ordered Mg$_{0.25}$Cd$_{0.25}$Hg$_{0.25}$Zn$_{0.25}$Se in Pm by GLLB-SC → hole mass (harmonic mean over directions) 0.289 m_e
ordered Fr$_3$SI$_{0.5}$Br$_{0.5}$ in P-6m2 by DFT (PBEsol) (remark: doubtful) → hole mass (harmonic mean over directions) 5.336 m_e
Ba$_2$CaO$_5$Si in P-42m by DFT (PBEsol) (remark: doubtful) → hole mass (harmonic mean over directions) 0.945 m_e
ordered NaInSe$_{1.5}$Te$_{0.5}$ in C2 by AK13 → hole mass (harmonic mean over directions) 1.073 m_e